Computed values

Task: estimate the r²SCAN result for an O atom (bonded to 1 In and 2 Ga; 2.69 Å from the defect) at an O vacancy with one H 2.0 Å away (charge -1; as H on metal; the missing O was bonded to 1 In and 2 Ga; the metals nearest to the vacant site are Ga at 1.5 Å, In at 1.6 Å, Ga at 2.3 Å, Ga at 3.3 Å and Zn at 3.6 Å) in amorphous In-Ga-Zn-O (In:Ga:Zn = 1:4:1) (remark: such values missed their lab check; a learned potential made the glass; metals trap two of the electrons, and in HSE06 such forms are almost never as stable as charge +1).
Answer: ¹⁷O quadrupole coupling constant (C_Q) 4.41 MHz and asymmetry parameter η of the electric field gradient tensor 0.57

Task: estimate the HSE06 on r2SCAN geometries result for an O atom (bonded to 3 Ga; 3.25 Å from the defect) at an O vacancy with one H 2.2 Å away (charge -1; as H on metal; the missing O was bonded to 3 Ga; the metals nearest to the vacant site are Ga at 1.5 Å, Ga at 1.6 Å, Ga at 2.2 Å, In at 3.2 Å and Ga at 3.4 Å) in amorphous In-Ga oxide (In:Ga = 1:5) (remark: such values missed their lab check; a learned potential made the glass; metals trap two of the electrons, and in HSE06 such forms are almost never as stable as charge +1).
Answer: ¹⁷O quadrupole coupling constant (C_Q) 4.60 MHz

Q: What does r²SCAN give for an O atom (bonded to 1 In and 2 Ga; to 2 In and 2 Ga without the defect; 3.26 Å from the defect) at interstitial H (charge -1; as a hydroxyl; nearest metals Ga at 2.5 Å, In at 2.6 Å, Ga at 2.8 Å, In at 2.9 Å and Ga at 2.9 Å) in non-crystalline In-Ga oxide of metal composition In:Ga = 1:2 (remark: such values missed their lab check; a learned potential made the glass; metals trap two of the electrons, and in HSE06 such forms are almost never as stable as charge +1; includes a lasting rearrangement of the glass)?
A: The ¹⁷O quadrupole coupling constant (C_Q) is 4.11 MHz and the asymmetry parameter η of the electric field gradient tensor is 0.63.

Task: estimate the r²SCAN result for an O atom (bonded to 1 In and 2 Ga at 1.95 to 2.28 Å) in non-crystalline In-Ga oxide of metal composition In:Ga = 2:1 (melt-quench model no. 3, without defects) (remark: such values missed their lab check; a learned potential made the glass).
Answer: ¹⁷O quadrupole coupling constant (C_Q) -4.66 MHz and asymmetry parameter η of the electric field gradient tensor 0.37

Q: What does LAK on r2SCAN geometries give for an O atom (bonded to 3 Ga; 2.82 Å from the defect) at an O vacancy with one H 3.9 Å away (charge -1; as H on metal; the missing O was bonded to 2 Ga and 2 Zn; the metals nearest to the vacant site are Ga at 1.4 Å, Ga at 1.7 Å, Ga at 2.1 Å, Ga at 3.0 Å and Ga at 3.6 Å) in non-crystalline Ga-Zn oxide of metal composition Ga:Zn = 5:1 (remark: such values missed their lab check; a learned potential made the glass; metals trap two of the electrons)?
A: The ¹⁷O quadrupole coupling constant (C_Q) is 6.04 MHz.

Q: What does r²SCAN give for an O atom (bonded to 2 In and 1 Ga; 3.33 Å from the defect) at an O vacancy (charge +2; the missing O was bonded to 1 In and 2 Ga; nearest metals Ga at 1.7 Å, Ga at 1.8 Å, In at 2.1 Å, Ga at 2.9 Å and Ga at 3.2 Å) in amorphous In-Ga oxide (In:Ga = 1:1) (remark: such values missed their lab check; a learned potential made the glass; includes a lasting rearrangement of the glass)?
A: The ¹⁷O quadrupole coupling constant (C_Q) is 4.77 MHz and the asymmetry parameter η of the electric field gradient tensor is 0.44.

Q: What does r²SCAN give for an O atom (bonded to 2 Ga and 1 Zn at 1.80 to 1.99 Å) (the higher in coupling of 2 such) in amorphous Ga-Zn oxide (Ga:Zn = 2:1) (defect-free, quenched sample 3) (remark: such values missed their lab check; a learned potential made the glass)?
A: The ¹⁷O quadrupole coupling constant (C_Q) is 5.76 MHz and the asymmetry parameter η of the electric field gradient tensor is 0.61.

Q: What does r²SCAN give for an O atom (bonded to 2 In and 2 Zn; to 2 In and 1 Zn without the defect; 2.62 Å from the defect) at an O vacancy holding one H (charge -1; as H on metal; the missing O was bonded to 2 In and 2 Zn; nearest metals Zn at 1.7 Å, In at 1.9 Å, Zn at 2.2 Å, In at 2.4 Å and Zn at 3.3 Å) in amorphous In-Ga-Zn-O (In:Ga:Zn = 3:1:1) (remark: such values missed their lab check; a learned potential made the glass; it may ionize in a larger cell; metals trap two of the electrons, and in HSE06 such forms are almost never as stable as charge +1)?
A: The ¹⁷O quadrupole coupling constant (C_Q) is 3.16 MHz and the asymmetry parameter η of the electric field gradient tensor is 0.65.

Task: estimate the r²SCAN result for an O atom (bonded to 2 In and 2 Ga; 3.47 Å from the defect) at an O vacancy with one H 3.9 Å away (charge -1; as H on metal; the missing O was bonded to 1 In, 2 Ga and 1 Zn; the metals nearest to the vacant site are Ga at 1.8 Å, In at 2.0 Å, In at 2.2 Å, Zn at 2.5 Å and In at 3.2 Å) in amorphous In-Ga-Zn-O (In:Ga:Zn = 1:2:1) (remark: such values missed their lab check; a learned potential made the glass; the structure isn't a minimum in HSE06; metals trap two of the electrons, and in HSE06 such forms are almost never as stable as charge +1; the sign means little, as η is near 1).
Answer: ¹⁷O quadrupole coupling constant (C_Q) 2.82 MHz and asymmetry parameter η of the electric field gradient tensor 0.92

Q: What does r²SCAN give for an O atom (bonded to 4 In; 3.89 Å from the defect) at an O vacancy holding two H (charge +2; as one H on metal and a hydroxyl; the missing O was bonded to 2 In and 2 Zn; nearest metals Zn at 2.2 Å, In at 2.2 Å, Zn at 2.3 Å, In at 2.6 Å and In at 2.9 Å) in non-crystalline In-Zn oxide of metal composition In:Zn = 2:1 (remark: such values missed their lab check; a learned potential made the glass; includes a lasting rearrangement of the glass; the sign means little, as η is near 1)?
A: The ¹⁷O quadrupole coupling constant (C_Q) is 1.15 MHz and the asymmetry parameter η of the electric field gradient tensor is 0.96.

Q: What does HSE06 on r2SCAN geometries give for an O atom (bonded to 1 In and 2 Zn; to 2 In and 2 Zn without the defect; 1.66 Å from the defect) at interstitial H (charge +1; as a hydroxyl; nearest metals Zn at 2.3 Å, Zn at 2.5 Å, In at 2.8 Å, In at 2.8 Å and In at 3.0 Å) in non-crystalline In-Zn oxide of metal composition In:Zn = 1:3 (remark: such values missed their lab check; a learned potential made the glass; includes a lasting rearrangement of the glass)?
A: The ¹⁷O quadrupole coupling constant (C_Q) is 3.86 MHz.

Q: What does r²SCAN give for an O atom (bonded to 3 Ga; 3.37 Å from the defect) at interstitial H (charge +1; as a hydroxyl; nearest metals Ga at 2.3 Å, Zn at 2.5 Å, Ga at 2.7 Å, In at 2.7 Å and Ga at 3.0 Å) in amorphous In-Ga-Zn oxide (In:Ga:Zn = 3:2:1) (remark: such values missed their lab check; a learned potential made the glass)?
A: The ¹⁷O quadrupole coupling constant (C_Q) is 5.79 MHz and the asymmetry parameter η of the electric field gradient tensor is 0.44.

Q: What does LAK on r2SCAN geometries give for an O atom (bonded to 1 Ga and 2 Zn; 2.95 Å from the defect) at an O vacancy holding one H (charge +1; as H on metal; the missing O was bonded to 2 Ga and 2 Zn; nearest metals Ga at 1.8 Å, Ga at 1.9 Å, Zn at 2.5 Å, Zn at 2.7 Å and Zn at 3.3 Å) in amorphous In-Ga-Zn-O (In:Ga:Zn = 1:1:4) (remark: such values missed their lab check; a learned potential made the glass; includes a lasting rearrangement of the glass; the sign means little, as η is near 1)?
A: The ¹⁷O quadrupole coupling constant (C_Q) is 3.82 MHz.

Task: estimate the r²SCAN result for an O atom (bonded to 2 In and 2 Zn at 1.99 to 2.34 Å) in amorphous In-Zn oxide (In:Zn = 1:2) (defect-free, quenched sample 7) (remark: such values missed their lab check; a learned potential made the glass).
Answer: ¹⁷O quadrupole coupling constant (C_Q) 3.60 MHz and asymmetry parameter η of the electric field gradient tensor 0.16

Task: estimate the r²SCAN result for an O atom (bonded to 1 Ga and 2 Zn; 2.88 Å from the defect) at an O vacancy holding one H (charge -1; as H on metal; the missing O was bonded to 1 In, 1 Ga and 2 Zn; nearest metals Ga at 1.7 Å, Zn at 1.9 Å, In at 2.1 Å, Zn at 2.2 Å and Zn at 3.4 Å) in a-InGaZnO₄ (cooling rate 270 K/ps) (remark: such values missed their lab check; a learned potential made the glass; metals trap two of the electrons, and in HSE06 such forms are almost never as stable as charge +1).
Answer: ¹⁷O quadrupole coupling constant (C_Q) 3.64 MHz and asymmetry parameter η of the electric field gradient tensor 0.69

Q: What does r²SCAN give for an O atom (bonded to 2 Ga and 1 Zn; to 3 Ga and 1 Zn without the defect; 2.84 Å from the defect) at an O vacancy (charge +2; the missing O was bonded to 2 Ga and 1 Zn; nearest metals Zn at 2.1 Å, Ga at 2.1 Å, Ga at 2.5 Å, Ga at 3.1 Å and Ga at 3.7 Å) in non-crystalline Ga-Zn oxide of metal composition Ga:Zn = 1:1 (remark: such values missed their lab check; a learned potential made the glass; includes a lasting rearrangement of the glass)?
A: The ¹⁷O quadrupole coupling constant (C_Q) is -4.09 MHz and the asymmetry parameter η of the electric field gradient tensor is 0.80.

Task: estimate the HSE06 on r2SCAN geometries result for an O atom (bonded to 3 In and 1 Zn at 1.94 to 2.29 Å) in amorphous In-Ga-Zn-O (In:Ga:Zn = 2:1:3) (melt-quench model no. 6, without defects) (remark: such values missed their lab check; a learned potential made the glass).
Answer: ¹⁷O quadrupole coupling constant (C_Q) 3.63 MHz

Task: estimate the LAK on r2SCAN geometries result for an O atom (bonded to 4 Zn; 2.84 Å from the defect) at interstitial H (charge -1; as H on metal; nearest metals Zn at 1.6 Å, Zn at 1.7 Å, Zn at 2.7 Å, Zn at 2.9 Å and Zn at 3.0 Å) in non-crystalline Ga-Zn oxide of metal composition Ga:Zn = 1:5 (remark: such values missed their lab check; a learned potential made the glass; usually not the lowest form at this charge; includes a lasting rearrangement of the glass).
Answer: ¹⁷O quadrupole coupling constant (C_Q) 2.94 MHz

Task: estimate the r²SCAN result for an O atom (bonded to 1 In and 3 Zn; 2.98 Å from the defect) at an O vacancy holding one H (charge +1; as H on metal; the missing O was bonded to 2 In and 2 Zn; nearest metals Zn at 1.9 Å, In at 2.2 Å, In at 2.4 Å, Zn at 2.7 Å and Zn at 3.6 Å) in non-crystalline In-Zn oxide of metal composition In:Zn = 1:5 (remark: such values missed their lab check; a learned potential made the glass).
Answer: ¹⁷O quadrupole coupling constant (C_Q) 2.07 MHz and asymmetry parameter η of the electric field gradient tensor 0.25

Q: What does LAK on r2SCAN geometries give for an O atom (bonded to 3 Zn; 3.17 Å from the defect) at interstitial H (charge +1; as a hydroxyl; nearest metals Ga at 2.5 Å, Zn at 2.6 Å, In at 3.0 Å, Zn at 3.0 Å and Zn at 3.1 Å) in amorphous In-Ga-Zn-O (In:Ga:Zn = 1:3:6) (remark: such values missed their lab check; a learned potential made the glass; the sign means little, as η is near 1)?
A: The ¹⁷O quadrupole coupling constant (C_Q) is 1.84 MHz.

Task: estimate the LAK on r2SCAN geometries result for an O atom (bonded to 4 In; 3.62 Å from the defect) at interstitial H (charge -1; as a hydroxyl; nearest metals Zn at 2.6 Å, In at 2.6 Å, In at 2.7 Å, In at 2.8 Å and In at 2.8 Å) in amorphous In-Zn oxide (In:Zn = 5:1) (remark: such values missed their lab check; a learned potential made the glass; it may ionize in a larger cell; metals trap two of the electrons, and in HSE06 such forms are almost never as stable as charge +1; includes a lasting rearrangement of the glass).
Answer: ¹⁷O quadrupole coupling constant (C_Q) 1.92 MHz

Task: estimate the r²SCAN result for an O atom (bonded to 3 Ga; 2.53 Å from the defect) at interstitial H (charge -1; as a hydroxyl; nearest metals Ga at 2.4 Å, Ga at 2.5 Å, Ga at 2.7 Å, Ga at 2.7 Å and Ga at 2.8 Å) in Ga₂O₃ with an amorphous structure (remark: such values missed their lab check; a learned potential made the glass; metals trap two of the electrons).
Answer: ¹⁷O quadrupole coupling constant (C_Q) 5.40 MHz and asymmetry parameter η of the electric field gradient tensor 0.69

Q: What does r²SCAN give for an O atom (bonded to 2 In and 2 Ga at 1.90 to 2.30 Å) in amorphous In-Ga-Zn-O (In:Ga:Zn = 2:3:1) (melt-quench model no. 6, without defects) (remark: such values missed their lab check; a learned potential made the glass)?
A: The ¹⁷O quadrupole coupling constant (C_Q) is 2.97 MHz and the asymmetry parameter η of the electric field gradient tensor is 0.80.

Task: estimate the HSE06 on r2SCAN geometries result for an O atom (bonded to 2 In and 2 Zn at 1.99 to 2.34 Å) in amorphous In-Ga-Zn-O (In:Ga:Zn = 5:1:6) (melt-quench model no. 6, without defects) (remark: such values missed their lab check; a learned potential made the glass).
Answer: ¹⁷O quadrupole coupling constant (C_Q) -2.12 MHz